Simulation summary

Calculations on a Ga-on-Si substitution (site 4 of 6) in Si2CGe (space group Cm) (8.33% Ga doping) with r2SCAN meta-GGA yield an average DOS within approximately ±0.4 eV of the Fermi level of 0.106 states/eV per atom.

With rev-vdW-DF2, we obtain for a Ru-on-Ta substitution (7-fold site) in Ta3B4 (space group Immm) (on 1 of 15 sublattice sites) an average DOS within approximately ±0.4 eV of the Fermi level of 0.306 states/eV per atom.

Calculations on a Br-on-Te substitution in kotulskite (palladium monotelluride) (space group P63/mmc) (on 1 of 16 sublattice sites) with optB88-vdW yield an average DOS within approximately ±0.4 eV of the Fermi level of 0.546 states/eV per atom.

With r2SCAN meta-GGA, we obtain for Sr3AlO (space group Pm-3m) an average DOS within approximately ±0.4 eV of the Fermi level of 0.648 states/eV per atom.

With optPBE-vdW, we obtain for Ni3AuC (space group R-3m) an average DOS within approximately ±0.4 eV of the Fermi level of 0.935 states/eV per atom, a spin polarization P close to the Fermi level of -9.35 % and a maximum atom-resolved spin moment of 0.178 Bohr magnetons.

Calculations on a substitutional Li dopant (14-fold site) in omega-phase titanium (11.1% Li doping) with DFT (PBEsol) yield an average DOS within approximately ±0.4 eV of the Fermi level of 1.148 states/eV per atom.

Calculations on a neutral vacancy on the Si sublattice in ScZrSi (space group P4/nmm) (calculated in a cell of 24 atoms) with r²SCAN+SOC yield an average DOS within approximately ±0.4 eV of the Fermi level of 0.788 states/eV per atom.

Calculations on a Mn-on-Ir substitution in CeIrIn5 (space group P4/mmm) (on 1 of 4 sublattice sites) with DFT (PBEsol) yield an average DOS within approximately ±0.4 eV of the Fermi level of 1.195 states/eV per atom, a spin polarization P close to the Fermi level of 32.23 % and a maximum atom-resolved spin moment of 2.726 Bohr magnetons.

With GAM, we obtain for Cd substituting for Cu in Sc4AgCu (space group P4/mmm) (1 in 4) an average DOS within approximately ±0.4 eV of the Fermi level of 1.535 states/eV per atom and a maximum atom-resolved spin moment of 0.017 Bohr magnetons.

With DFT (PBEsol), we obtain for a neutral vacancy on the W sublattice in W2Mo2Ir3Pt (space group Pmm2) (calculated in a cell of 32 atoms) an average DOS within approximately ±0.4 eV of the Fermi level of 0.694 states/eV per atom.

Calculations on a neutral vacancy on the Al sublattice (next to 10 Al and 1 Ni) in RuNiAl12 (space group Amm2) (calculated in a cell of 42 atoms) with HSE06 hybrid DFT yield an average DOS within approximately ±0.4 eV of the Fermi level of 0.304 states/eV per atom.

With r2SCAN meta-GGA, we obtain for Mg substituting for Ca (15-fold site) in Ca2Ni12P7 (space group P-6) (1 in 4) an average DOS within approximately ±0.4 eV of the Fermi level of 0.524 states/eV per atom.